{"compound": "Mg2Zr5O12", "space_group": "P-1", "method": "HSE06 hybrid DFT", "calculated band gap [eV]": 5.71}
{"compound": "orthorhombic Ca3GaAs3", "space_group": "Pnma", "method": "an optimally tuned hybrid with spin-orbit coupling", "calculated band gap [eV]": 1.15}
{"compound": "Ba3P6O6N8", "space_group": "P-3", "method": "G0W0 with spin-orbit coupling", "calculated band gap [eV]": 6.96}
{"compound": "LiBiPd2O4", "space_group": "P4/nmm", "method": "HSE06 hybrid DFT", "calculated band gap [eV]": 1.75}
{"compound": "orthorhombic Mn3Fe5", "space_group": "Cmmm", "method": "r2SCAN meta-GGA", "calculated band gap [eV]": 0.00}
{"compound": "tetragonal TlYTe4", "space_group": "P4/nbm", "method": "HSE06 hybrid DFT", "calculated band gap [eV]": 0.54}
{"compound": "tetragonal Cs2ZnSnTe4", "space_group": "I-42m", "method": "HSE06 hybrid DFT", "calculated band gap [eV]": 1.71}
{"compound": "double perovskite Ba2SmSbO6", "method": "HSE06 hybrid DFT", "remark": "4f levels left out", "calculated band gap [eV]": 5.83}
{"compound": "magnetoplumbite-type barium hexagallate", "method": "HSE06 hybrid DFT", "calculated band gap [eV]": 4.16}
{"compound": "orthorhombic YMg2In3", "space_group": "Immm", "method": "r2SCAN meta-GGA", "calculated band gap [eV]": 0.00}
{"compound": "orthorhombic HfTi2N4", "space_group": "Cmcm", "method": "HSE06 hybrid DFT", "calculated band gap [eV]": 0.00}
{"compound": "TlYS2", "space_group": "R-3m", "method": "DD-RSH-CAM with spin-orbit coupling", "calculated band gap [eV]": 2.22}
{"compound": "cubic NbMo7", "space_group": "Fm-3m", "method": "r2SCAN meta-GGA", "calculated band gap [eV]": 0.00}
{"compound": "orthorhombic Ag2GeTe3", "space_group": "Cmc2_1", "method": "HSE06+D3", "calculated band gap [eV]": 0.85, "experiment": "Ag2GeTe3 (phase not stated): band gap = 0.25 eV (thermal gap, transport)"}
{"compound": "tetragonal ScMg2Al", "space_group": "P4mm", "method": "r2SCAN meta-GGA", "calculated band gap [eV]": 0.00}
{"compound": "ZnGaAsS", "space_group": "R3m", "method": "G0W0 with spin-orbit coupling", "calculated band gap [eV]": 2.13}
{"compound": "brizziite (sodium antimonate)", "method": "r²SCANh", "calculated band gap [eV]": 4.61, "experiment": "band gap = 3.6 eV (ilmenite)"}
{"compound": "CuPt-ordered Ga0.5Al0.5As", "method": "HSE06 hybrid DFT", "calculated band gap [eV]": 1.72}
{"compound": "tetragonal ordered Mg0.2Cd0.8Se", "space_group": "I-4", "method": "HSE06 hybrid DFT", "calculated band gap [eV]": 1.94}
{"compound": "monoclinic SiSeS", "space_group": "P2_1/c", "method": "G0W0 with spin-orbit coupling", "calculated band gap [eV]": 4.45}
{"compound": "orthorhombic Rb2AgTaS4", "space_group": "Fddd", "method": "r²SCAN+rVV10", "calculated band gap [eV]": 2.81}
{"compound": "orthorhombic AgCu2AsS4", "space_group": "Pmn2_1", "method": "HSE06 hybrid DFT", "calculated band gap [eV]": 1.55}
{"compound": "LiRhBi2", "space_group": "P-3m1", "method": "r2SCAN meta-GGA", "calculated band gap [eV]": 0.00}
{"compound": "rhombohedral PaOI2", "space_group": "R3m", "method": "HSE06 hybrid DFT", "calculated band gap [eV]": 1.50}
{"compound": "monoclinic ZnTiNb2O8", "space_group": "P2", "method": "HSE06 hybrid DFT", "calculated band gap [eV]": 4.14}
{"compound": "orthorhombic Al5As3S3", "space_group": "Pmm2", "method": "an optimally tuned hybrid with spin-orbit coupling", "calculated band gap [eV]": 2.74}
{"compound": "defect chalcopyrite zinc gallium selenide", "space_group": "I-4", "method": "DD-RSH-CAM with spin-orbit coupling", "calculated band gap [eV]": 2.88, "experiment": "band gap = 2.2 eV (defect chalcopyrite, 298 K, approximate)"}
{"compound": "Ba2PtZn", "space_group": "Amm2", "method": "r2SCAN meta-GGA", "calculated band gap [eV]": 0.00}
{"compound": "Nd3BiO4Cl4", "space_group": "Pmm2", "method": "HSE06 hybrid DFT", "remark": "4f levels left out", "calculated band gap [eV]": 4.97}
{"compound": "tetragonal MnIrO4", "space_group": "I4_1md", "method": "HSE06 hybrid DFT", "calculated band gap [eV]": 1.25}
{"compound": "orthorhombic SrSc2Te4", "space_group": "Pnma", "method": "HSE06 hybrid DFT", "calculated band gap [eV]": 1.14}
{"compound": "tetragonal ordered CdTe0.5S0.5", "space_group": "I-42d", "method": "DD-r²SCANH with spin-orbit coupling", "calculated band gap [eV]": 1.86}